Simulation summary

Formula & Symmetry & Case & Functional & Remark & ΔE$_{sub}$ [eV] \\
\hline
Ag3 Au1 Se2 & I4$_1$32, cubic & Mg$_\text{Au}$ defect, substituted fraction x = 1/4 & hybrid DFT (HSE06) & doubtful: it includes the strain energy of another functional's geometry & -0.33 \\
Ni2 Si2 Zr1 & I4/mmm, tetragonal & Zn$_\text{Ni}$ defect, substituted fraction x = 1/10 & hybrid DFT (HSE06) & doubtful: it includes the strain energy of another functional's geometry & 1.15 \\